Relaxed structures from a DFT study of a vacancy of Se next to interstitial H in ZnSe (F-43m)

They can include metastable forms, forms that only their symmetry keeps from distorting, and reference structures, such as a clean host or a free molecule. Many lattices were held, and may come from another functional. Learned potentials proposed many of the starting structures, and made any amorphous part.

A supercell with the defect (1 H, 107 Se and 108 Zn atoms, charge -1), relaxed in r2SCAN:
216
Lattice="0 16.9995 0 -16.9995 0 0 0 0 16.9995" pbc="T T T"
Zn -2.821 2.848 0.012
Zn -14.174 2.853 0.017
Zn -8.478 2.854 0.022
Zn -11.354 5.674 0.017
Zn -5.564 5.772 0.03
Zn -8.485 8.513 0.014
Zn -11.348 11.321 0.012
Zn -14.271 14.064 0.028
Zn -8.481 14.158 0.016
Zn -11.355 16.977 0.021
Zn -5.659 16.98 0.016
Zn -0.014 16.984 0.014
Zn -16.965 5.737 0.058
Zn -14.238 8.464 0.058
H -1.408 9.925 0.124
Zn -5.595 11.368 0.057
Zn -2.869 14.094 0.056
Se -4.077 7.252 1.348
Se -15.751 12.578 1.348
Se -15.593 1.418 1.417
Se -9.917 1.417 1.418
Se -4.241 1.417 1.417
Se -12.806 4.306 1.443
Se -7.031 4.302 1.398
Se -1.413 4.275 1.416
Se -9.918 7.093 1.417
Se -12.775 9.913 1.416
Se -7.057 9.92 1.419
Se -9.917 12.741 1.417
Se -12.802 15.531 1.398
Se -7.028 15.528 1.441
Se -1.42 15.557 1.418
Se -15.785 7.284 1.514
Se -4.05 12.549 1.515
Zn -0.009 2.85 2.828
Zn -11.358 2.857 2.817
Zn -5.653 2.852 2.823
Zn -8.487 5.679 2.823
Zn -2.803 5.741 2.828
Zn -14.298 5.798 2.793
Zn -11.35 8.509 2.828
Zn -5.586 8.523 2.827
Zn -14.242 11.3 2.827
Zn -8.488 11.323 2.831
Zn -5.538 14.037 2.791
Zn -0.026 14.085 2.826
Zn -11.353 14.152 2.823
Zn -14.181 16.986 2.823
Zn -8.479 16.977 2.812
Zn -2.824 16.988 2.831
Zn -0.561 9.052 2.91
Zn -2.29 10.776 2.916
Se -12.755 1.412 4.229
Se -7.078 1.42 4.227
Se -1.415 1.417 4.244
Se -15.591 4.27 4.238
Se -9.913 4.254 4.229
Se -4.236 4.28 4.221
Se -12.77 7.091 4.238
Se -7.053 7.095 4.22
Se -9.917 9.915 4.244
Se -12.781 12.735 4.22
Se -7.063 12.742 4.239
Se -15.595 15.551 4.219
Se -9.921 15.577 4.227
Se -4.241 15.563 4.239
Se -1.417 7.096 4.292
Se -15.6 9.915 4.288
Se -4.238 9.913 4.294
Se -1.416 12.732 4.29
Zn -11.329 0.001 5.647
Zn -14.171 2.843 5.639
Zn -8.501 2.829 5.647
Zn -2.832 2.85 5.645
Zn -11.344 5.671 5.639
Zn -8.479 8.498 5.644
Zn -11.351 11.331 5.644
Zn -8.49 14.164 5.638
Zn -5.665 16.989 5.638
Zn 0.001 16.978 5.644
Zn -5.664 5.669 5.653
Zn -0.006 5.676 5.669
Zn -14.179 8.506 5.665
Zn -2.869 8.462 5.698
Zn -5.655 11.326 5.669
Zn -16.963 11.368 5.697
Zn -14.17 14.162 5.653
Zn -2.825 14.152 5.666
Se -15.579 1.411 7.058
Se -9.917 1.417 7.071
Se -4.254 1.422 7.06
Se -12.746 4.246 7.068
Se -7.087 4.246 7.07
Se -1.418 4.242 7.088
Se -15.577 7.078 7.095
Se -9.911 7.08 7.059
Se -4.275 7.056 7.125
Se -12.743 9.917 7.087
Se -7.091 9.915 7.089
Se -1.417 9.917 7.085
Se -15.557 12.774 7.124
Se -9.922 12.754 7.059
Se -4.255 12.755 7.096
Se -12.746 15.586 7.069
Se -7.088 15.587 7.069
Se -1.415 15.59 7.088
Zn -14.165 0.004 8.487
Zn -8.5 0 8.491
Zn -2.834 0.013 8.486
Zn -11.333 2.833 8.494
Zn -5.67 2.828 8.491
Zn 0.002 2.82 8.486
Zn -2.835 5.647 8.513
Zn -14.161 5.661 8.496
Zn -8.504 5.665 8.487
Zn -11.32 8.498 8.486
Zn -5.684 8.497 8.512
Zn -0.006 8.505 8.491
Zn -14.147 11.335 8.513
Zn -8.514 11.334 8.486
Zn -2.829 11.328 8.494
Zn -16.997 14.183 8.512
Zn -11.328 14.169 8.49
Zn -5.673 14.173 8.497
Se -12.747 1.416 9.916
Se -7.088 1.417 9.916
Se -1.417 1.418 9.917
Se -15.573 4.229 9.907
Se -9.916 4.247 9.917
Se -4.258 4.23 9.928
Se -12.729 7.073 9.908
Se -7.101 7.074 9.928
Se -1.414 7.075 9.914
Se -15.575 9.914 9.914
Se -9.917 9.917 9.917
Se -4.257 9.918 9.916
Se -12.73 12.758 9.928
Se -7.104 12.76 9.906
Se -1.418 12.757 9.916
Se -15.574 15.601 9.927
Se -9.916 15.587 9.916
Se -4.26 15.604 9.907
Zn -16.997 0.016 11.342
Zn -11.331 0.001 11.339
Zn -5.673 0.005 11.344
Zn -14.161 2.827 11.345
Zn -8.5 2.831 11.339
Zn -2.838 2.819 11.347
Zn -16.995 5.649 11.316
Zn -11.327 5.661 11.346
Zn -5.675 5.655 11.338
Zn -14.149 8.495 11.316
Zn -8.515 8.497 11.343
Zn -2.834 8.499 11.324
Zn -11.318 11.338 11.346
Zn -5.685 11.341 11.313
Zn 0.001 11.334 11.323
Zn -14.154 14.175 11.336
Zn -8.505 14.172 11.344
Zn -2.841 14.185 11.314
Se -1.411 4.241 12.745
Se -15.556 7.056 12.713
Se -4.254 7.08 12.74
Se -12.738 9.911 12.743
Se -7.092 9.922 12.744
Se -1.417 9.917 12.734
Se -15.578 12.755 12.739
Se -4.276 12.776 12.711
Se -1.423 15.595 12.742
Se -15.579 1.423 12.772
Se -9.917 1.418 12.761
Se -4.255 1.411 12.774
Se -12.743 4.244 12.763
Se -7.088 4.245 12.767
Se -9.921 7.08 12.773
Se -9.91 12.755 12.774
Se -12.745 15.589 12.766
Se -7.087 15.588 12.762
Zn -16.975 8.476 14.115
Zn -14.157 11.334 14.149
Zn -2.86 11.36 14.114
Zn -8.502 0.003 14.184
Zn -16.997 2.847 14.19
Zn -11.332 2.832 14.191
Zn -5.666 2.84 14.195
Zn -14.161 5.661 14.181
Zn -8.496 5.669 14.194
Zn -2.834 5.661 14.153
Zn -11.347 8.497 14.19
Zn -5.673 8.5 14.155
Zn -8.486 11.335 14.193
Zn -11.339 14.166 14.194
Zn -5.666 14.165 14.181
Zn 0.001 14.176 14.15
Zn -14.168 16.996 14.192
Zn -2.836 16.986 14.193
Se -1.378 7.062 15.53
Se -15.555 9.879 15.525
Se -4.269 9.953 15.532
Se -1.453 12.775 15.526
Se -12.754 1.421 15.607
Se -7.079 1.413 15.606
Se -1.417 1.418 15.593
Se -15.592 4.275 15.61
Se -9.92 4.255 15.607
Se -4.24 4.267 15.594
Se -12.775 7.092 15.61
Se -7.068 7.093 15.595
Se -9.917 9.916 15.593
Se -12.765 12.741 15.593
Se -7.057 12.741 15.61
Se -15.592 15.569 15.594
Se -9.912 15.579 15.606
Se -4.242 15.557 15.61
Zn -2.602 8.725 16.834
Zn -0.213 11.114 16.819
